Calculated properties

PBEsol run on La₄N₃ (Pm3̄m) finished: phonon-limited resistivity at 300 K = 46.8 μΩ cm
r2SCAN+SOC run on Al₄Ga₃ZnSr₂ (P4̄m2) finished: density of states within about 0.2 eV of the Fermi level = 0.176 states/eV per atom
PET-OMat-S (machine-learned potential) run on PtCoGe (F4̄3m), at the lattice parameters of RhPtGe (remark: without LO-TO splitting) finished: highest zone-center phonon = 211 cm⁻¹
M06-SX run on Al₂InLi₃Se₆ (I4̄) finished: calculated band gap = 3.63 eV
PET-OMat-S (machine-learned potential) run on Tl₃La₃S₃Te₂Se (Cm) finished: volume = 33.3 Å³ per atom
BEEF-vdW run on CoNbSi (F4̄3m) finished: calculated band gap = 0.86 eV
LDA run on Mo₂W₅Ta (I4/mmm) finished: volume = 15.5 Å³ per atom
PBEsol run on Zn₄Cd₃Te₇ (R3m) finished: hole mass (harmonic mean over directions) = 0.196 m_e, shear modulus (Hill average) = 18.49 GPa, Young's modulus (Hill average) = 48.85 GPa, elastic constant C11 = 72.73 GPa, elastic constant C12 = 31.71 GPa
PET-OMAD-S (machine-learned potential) run on AlGa₃InP₅ (R3m) finished: lowest optical phonon at the zone centre (negative if imaginary) = 44.66 cm⁻¹, mean lattice thermal conductivity at 300 K = 29.37 W/(m K), lattice thermal conductivity across the c axis at 300 K = 35.37 W/(m K), mean lattice thermal conductivity at 300 K with a single isotope of each element = 30.12 W/(m K)
PET-OMat-S (machine-learned potential) run on ZrTaNb2N4 (P4mm) finished: shear modulus (Hill average) = 103.8 GPa, Young's modulus (Hill average) = 277.3 GPa, elastic constant C11 = 459.2 GPa, elastic constant C12 = 281.4 GPa, elastic constant C13 = 152.1 GPa, elastic constant C33 = 458.5 GPa
HSE06 run on RhNaRb₂I₄Br₂ (C2/m) finished: calculated band gap = 2.26 eV
PET-OMat-S (machine-learned potential) run on LaCd₄Ba (F4̄3m) finished: shear modulus (Hill average) = 12.33 GPa, Young's modulus (Hill average) = 33.16 GPa, elastic constant C11 = 55.09 GPa, elastic constant C12 = 25.61 GPa, elastic constant C44 = 10.95 GPa, Poisson's ratio (Hill average) = 0.344
PBEsol run on In₃AlN₂PAs (P1), -1% strain applied along the [001] axis finished: volume = 18.7 Å³ per atom
HSE06 run on AlInO₃ (R32) finished: calculated smallest direct gap = 4.571 eV
rev-vdW-DF2 run on BaSe₃ (P4/mbm) (remark: doubtful) finished: electron effective mass = 0.32 electron masses
HSE06 run on Cu₂La₆SiGeSe₁₄ (P3) finished: calculated band gap = 2.31 eV